Simulation summary

Crystal, Symmetry, System, Functional, Remark, Result
Hf2ZrCo3, P4/mmm, -, HSE12s, -, electronic density of states near the Fermi level (within about 0.2 eV) 0.296 states/eV per atom; spin polarization P close to the Fermi level 44.12 %
monoclinic N₅Zr₄, C2/m, "(0 0 1) surface, 13.6 Å slab", DFT-HSE06, -, electronic density of states near the Fermi level (within about 0.2 eV) 0.184 states/eV per atom
trigonal GeNi₃PdSi, P3m1, "(112̄0) surface, 4.0 Å slab", r2SCAN+rVV10, -, electronic density of states near the Fermi level (within about 0.2 eV) 0.950 states/eV per atom
monoclinic Au₃Ca₂Pd₂, C2/m, "(0 0 1) surface, 6.4 Å slab", HISS, -, electronic density of states near the Fermi level (within about 0.2 eV) 0.343 states/eV per atom
Ti2CuAl, P21/m, "(001) surface, 15.0 Å film", DFT-r2SCAN, -, electronic density of states near the Fermi level (within about 0.2 eV) 1.181 states/eV per atom
cubic AlMgNi₂, Fm3̄m, "(1 1 0) surface, 6.2 Å slab", mBEEF, -, electronic density of states near the Fermi level (within about 0.2 eV) 0.571 states/eV per atom
SrLa4Pt4, I4/m, "(100) surface, 4.8 Å film", DFT-HSE06, -, electronic density of states near the Fermi level (within about 0.2 eV) 0.630 states/eV per atom
monoclinic PtTa₅, C2/m, "(1 0 0) surface, 4.8 Å slab", DFT-r2SCAN, doubtful, electronic density of states near the Fermi level (within about 0.2 eV) 1.128 states/eV per atom
Pd4Si, -, "(101) film, about 9 Å thick, with Au for the outermost Pd", vdW-DF2, -, electronic density of states near the Fermi level (within about 0.2 eV) 0.383 states/eV per atom
Ni₂Sn₃, -, "(0001)-oriented film, ~11 Å thick, outermost Ni replaced by Co", SOGGA, -, electronic density of states near the Fermi level (within about 0.2 eV) 0.861 states/eV per atom; spin polarization P close to the Fermi level -29.39 %; largest local spin magnetic moment μ_spin 1.188 μ_B
hexagonal C₂InSZr₄, P6̄m2, "(112̄0) surface, 6.7 Å slab", WC, -, electronic density of states near the Fermi level (within about 0.2 eV) 0.588 states/eV per atom
Ba8La, I4/mmm, "(100) surface, 12.6 Å film", r2SCAN+SOC, -, electronic density of states near the Fermi level (within about 0.2 eV) 2.021 states/eV per atom
tetragonal Al₃Ni₂Ta, P4/mmm, "(1 1 0) surface, 4.0 Å slab", HISS+SOC, doubtful, electronic density of states near the Fermi level (within about 0.2 eV) 0.350 states/eV per atom
Y3ZnGa2, -, "(110) film, about 10 Å thick, with Al for the outermost Ga", DFT-PBEsol, -, electronic density of states near the Fermi level (within about 0.2 eV) 0.778 states/eV per atom
tetragonal N₃V₄, I4/mmm, -, DFT-HSE06, -, electronic density of states near the Fermi level (within about 0.2 eV) 0.380 states/eV per atom
hexagonal Fe₃PW₂, P6₃/mmc, "(101̄0) surface, 12.3 Å slab", DFT-r2SCAN, -, electronic density of states near the Fermi level (within about 0.2 eV) 0.589 states/eV per atom; spin polarization P close to the Fermi level -10.55 %; largest local spin magnetic moment μ_spin 2.914 μ_B
tetragonal NiPt₂, I4/mmm, -, rVV10, -, electronic density of states near the Fermi level (within about 0.2 eV) 1.363 states/eV per atom; Fermi-surface average of vF 3.600 10⁵ m/s; spin polarization P close to the Fermi level -45.17 %; largest local spin magnetic moment μ_spin 0.867 μ_B; orbital moment of the most magnetic element 0.011 μ_B
tetragonal GeLaNi₂Sb, P4/nmm, "(1 1 0) surface, 8.6 Å slab", DFT-PBEsol, -, electronic density of states near the Fermi level (within about 0.2 eV) 0.694 states/eV per atom
tetragonal HfMgSc, P4/nmm, -, r2SCAN+SOC, -, electronic density of states near the Fermi level (within about 0.2 eV) 0.834 states/eV per atom
cubic Cu₃Pt, Pm3̄m, "(3 1 1) surface, 5.5 Å slab", DFT-PBEsol, -, electronic density of states near the Fermi level (within about 0.2 eV) 0.432 states/eV per atom
Ag2Cu7, R-3, -, DFT-HSE06, -, electronic density of states near the Fermi level (within about 0.2 eV) 0.232 states/eV per atom
rhombohedral AlGa₂La₄, R3̄m, "(101̄1) surface, 13.3 Å slab", DFT-HSE06, -, electronic density of states near the Fermi level (within about 0.2 eV) 0.585 states/eV per atom
tetragonal SnV₈, I4/mmm, "(1 0 1) surface, 11.5 Å slab", DFT-HSE06, -, electronic density of states near the Fermi level (within about 0.2 eV) 0.577 states/eV per atom
orthorhombic CHf₄N, Cmmm, "(0 1 0) surface, 11.3 Å slab", DFT (LDA), -, electronic density of states near the Fermi level (within about 0.2 eV) 0.750 states/eV per atom
Ni6Zn2N, Fm-3m, -, DFT-r2SCAN, -, electronic density of states near the Fermi level (within about 0.2 eV) 0.642 states/eV per atom
Co₂Ir₂Ru, -, "(0001)-oriented film, approximately 10 Å thick, indexed in the ordered unit cell, with Rh on the outermost Ir sites", DFT (LDA), -, electronic density of states near the Fermi level (within about 0.2 eV) 1.668 states/eV per atom; spin polarization P close to the Fermi level -13.86 %; largest local spin magnetic moment μ_spin 1.358 μ_B
trigonal AlC₂Ta₂Zr₃, P3m1, "(112̄0) surface, 4.7 Å slab", DFT-PBEsol, -, electronic density of states near the Fermi level (within about 0.2 eV) 0.933 states/eV per atom
rhombohedral AsSSc₂, R3̄m, "(112̄0) surface, 13.1 Å slab", DFT-PBEsol, -, electronic density of states near the Fermi level (within about 0.2 eV) 0.498 states/eV per atom
tetragonal Al₅CuRu₄, P4/m, -, DFT-r2SCAN, -, electronic density of states near the Fermi level (within about 0.2 eV) 0.267 states/eV per atom
orthorhombic Mo₂Ta₃W, Cmmm, "(1 0 0) surface, 4.6 Å slab", r2SCAN+SOC, -, electronic density of states near the Fermi level (within about 0.2 eV) 1.244 states/eV per atom
orthorhombic Ir₆Mg₅Ti, Immm, "(0 0 1) surface, 13.0 Å slab", HISS, -, electronic density of states near the Fermi level (within about 0.2 eV) 0.289 states/eV per atom
monoclinic Al₃Ca₂Ir₂, C2/m, "(0 0 1) surface, 12.8 Å slab", N12, doubtful, electronic density of states near the Fermi level (within about 0.2 eV) 0.474 states/eV per atom